Within r2SCAN meta-GGA, YTaSb (P4/nmm) is found to have an energy of formation of -0.67 eV per atom.

RbSiH2 (C2) ((100) in-plane biaxial strain of -1%) was studied in HSE03, where its calculated band gap equals 2.72 eV.

ordered CuS0.5Te0.5 (P-4m2) ((100) in-plane biaxial strain of +1.6%) was studied in r2SCAN meta-GGA, where its electron-phonon coupling constant λ equals 0.472 and its electrons' mean free path at 300 K equals 6.373 nm.

Within r2SCAN meta-GGA, InGaSSe2 (Cc) ((010) in-plane biaxial strain of -0.5%) is found to have a static permittivity of 10.8.